Computed values

compound, system, functional, remark, result
dissociation of adsorbed RuCl₂(CO)₃ into adsorbed RuCl(CO)₃ and Cl on CH₃-precovered Ru(0001) (3.9 CH₃ per nm²), surface cell area 1.02 nm², optB88-vdW//rev-vdW-DF2, the same calculation in rev-vdW-DF2 missed its lab check on clean surfaces' barriers; it may split as it lands, "forward barrier E_a,fwd, referenced to the adsorbed reactant 0.11 eV"
reaction Rh(acac)(cod)* → Rh(cod)* + acac* on Rh(211) precovered with 4.5 Si per nm², "1.78 nm² cell, acac: acetylacetonate, cod: 1,5-cyclooctadiene", rev-vdW-DF2, "this method missed its lab check on clean surfaces' barriers; only an estimate, as no saddle converged", "forward barrier E_a,fwd, referenced to the adsorbed reactant 0.33 eV; energy of the activated complex relative to the reactant in the gas phase -2.86 eV"